barium monoaluminate (C2, monoclinic), -3.6% strain along [001], no Poisson relaxation by SCAN+rVV10 (remark: doubtful) => strain energy per atom 16.49 meV per atom, applied uniaxial stress (σ > 0 for tension) -6.173 GPa
anti-K2NiF4-type Ca4Bi2O, under +2.25% shear between [001] and [110] by MACE-MPA-0 (machine-learned potential) => strain energy per atom 1.323 meV per atom, shear stress component 0.682 GPa
ZrTiSnSe6 (P3m1, trigonal), +1.5% strain along [0001], no Poisson relaxation by rVV10 => strain energy per atom 0.604 meV per atom, applied uniaxial stress (σ > 0 for tension) 0.522 GPa
palladium tetrafluoride (Fdd2, orthorhombic), ε_biax = +2.4% in the (001) plane by PBEsol => strain energy per atom 4.040 meV per atom, mean in-plane stress (negative in compression) 2.193 GPa